Computed values

When the (11-20) surface of HfTiNi2 (R-3m) (8.3 Å film) is calculated with r²SCAN+rVV10, the N(E) within ~0.2 eV of EF is 0.796 states/eV per atom.
When U₄CoPt₃Sn₂ (Amm2, orthorhombic) is calculated with DFT (PBEsol), the D_calc is 15.04 g/cc, the average nearest-neighbor distance ⟨dNN⟩ is 2.775 angstrom, the unit-cell parameter a is 3.549 angstrom, the cell parameter along the b axis is 10.70 angstrom, the cell parameter along the c axis is 10.65 angstrom and the average bond length from Co to its 9 closest atoms is 2.793 angstrom.
We ran hybrid DFT (HSE06) on the (110) surface of HfNbMnCo (F-43m) (4.3 Å film) (remark: doubtful: it includes the strain energy of another functional's geometry) and found that its surface energy γ is 1.84 J/m2.
We ran hybrid DFT (HSE06) on ordered Zr₀.₅Ti₀.₅Sb (P2₁, monoclinic) (remark: doubtful: it includes the strain energy of another functional's geometry) and found that its ΔHf is -0.69 eV atom⁻¹.